Compound; Symmetry; Case; Functional; Result; experiment
rhombohedral ordered PbS0.75Se0.25; R-3m; -; PBEsol; "lattice constant a 4.205 Å; lattice constant c 41.19 Å; density 7.929 g/cm³; mean distance to the nearest neighbour 2.963 Å; shortest distance between two atoms 2.952 Å"; -
monoclinic Sn4Ge3; C2/m; -; PBEsol; "lattice constant a 13.11 Å; lattice constant b 4.234 Å; lattice constant c 6.722 Å; density 6.829 g/cm³; mean distance to the nearest neighbour 2.880 Å; β of the conventional cell 115.4 °"; -
cubic CdO; F-43m; -; PBEsol; "lattice constant a 5.073 Å; density 6.532 g/cm³; mean distance to the nearest neighbour 2.197 Å; mean distance from Cd to its 4 nearest neighbours 2.197 Å"; CdO (rock-salt, Fm-3m): density = 8.15 g/cm³
rhombohedral ordered CdS0.5Se0.5; R3m; F_S, 1 in 7; PBEsol; "lattice constant a 4.221 Å; lattice constant c 20.51 Å; mean distance from the doped site to its 4 nearest neighbours 2.671 Å; change in volume per atom 0.693 %"; -
trigonal HgGeN2; P3m1; -; PBEsol; "lattice constant a 3.271 Å; lattice constant c 5.924 Å"; -
monoclinic Li5PCl2; P2/m; -; PBE; "lattice constant a 7.157 Å; lattice constant b 4.140 Å; lattice constant c 10.06 Å"; -
GeSi5N8; I-4; C substituting for N (next to 1 Ge and 2 Si), 6.25% C; PBEsol; "lattice constant a 6.526 Å; lattice constant c 6.571 Å; mean distance from the doped site to its 3 nearest neighbours 1.835 Å; change in volume per atom 1.154 %"; -
KMgAs; Pmmn; Li substituting for Mg, under -3% of biaxial strain in the (100) plane (on the ordered crystal's own axes), 1 in 8; PBE; "lattice constant a 4.440 Å; lattice constant b 4.620 Å; lattice constant c 7.632 Å; mean distance from the doped site to its 4 nearest neighbours 2.738 Å; change in volume per atom -0.133 %"; -